First-principles data

Formula, Symmetry, Case, Method, γ_surf [J/m²]
Cd2SnGeAs4, I-42m, "(100) surface, 5.9 Å film", DFT (PBEsol), 0.6